Calculated properties

According to r²SCAN, a neutral Si-on-Bi antisite (Si_Bi) in Sc5Si2Bi (space group Fmmm) (cell size N_atoms = 32) has an average outward displacement of the defect's nearest neighbors of -0.111 Å and a maximum host-atom displacement of 0.124 Å. According to PET-OMAD-S (machine-learned potential), Sc6SiS5 (space group C2/m) has a V/N of 17.6 Å^3/atom. According to HSE, a (010)-oriented surface of MgHg2Se3 (space group Imm2) (12.9 Å thick film) has an electron affinity (EA) of 4.68 eV. At the rSCAN level, a neutral Se-on-Sn antisite (Se_Sn) (next to 5 S and 1 Se) in a sheet of Sn3S4Se2 (27-atom host supercell, chemical potentials taken from the elemental phases) (remark: doubtful: it includes the strain energy of another functional's geometry) shows a formation enthalpy of 2.55 eV. At the r²SCAN level, a neutral Ag interstitial in Ag2CdSnS4 (space group Pm) (32-atom cell) shows a maximum host-atom displacement of 0.382 Å. According to GGA-PBEsol, a (100)-oriented surface of YRhBi2 (space group P4/nmm) (6.8 Å thick film) has an E_vac − E_F of 3.97 eV. According to MS1, a (100)-oriented surface of Sc2Pd2Sn (space group P4/mbm) (3.7 Å thick film) (remark: doubtful: it includes the strain energy of another functional's geometry) has a surface energy σ of 1.45 J/m^2. At the r²SCAN level, Sc4Ru2ZnGa (space group R-3m) shows a mean density of states in a window of roughly ±0.2 eV centred on E_F of 0.523 states/eV per atom.